Computed values

| Crystal | System | Theory | Remark | NQCC C_Q for ¹⁷O [MHz] |
|---|---|---|---|---|
| amorphous InGaZnO4 cooled from the melt at 3 K/ps | O atom (bonded to 1 In, 1 Ga and 1 Zn at 1.83 to 2.10 Å) (the lower in coupling of 2 such), non-defective cell, melt-quench realization 1 | HSE06 on r2SCAN geometries | such values missed their lab check; a learned potential made the glass | 4.96 |